Calculated properties

Compound & Space group & Theory & Result \\
\hline
Y5Ru4Ag intermetallic & P4/mmm & DFT-r2SCAN & yttrium 4d density of states at the Fermi energy per eV per yttrium atom 0.37; ruthenium 4d density of states at the Fermi energy per eV per ruthenium atom 0.42; silver 4d density of states at the Fermi energy per eV per silver atom 0.038 \\
Ba2Ir2In3 intermetallic & C2/m & DFT-r2SCAN & barium 5d density of states at the Fermi energy per eV per barium atom 0.33; iridium 5d density of states at the Fermi energy per eV per iridium atom 0.36; indium 5s density of states at the Fermi energy per eV per indium atom 0.037; indium 5p density of states at the Fermi energy per eV per indium atom 0.35 \\